{"compound": "orthorhombic Ga6NP5", "space_group": "Pmm2, No. 25", "method": "PET-OMat-S (machine-learned potential)", "elastic Debye temperature [K]": 437.7}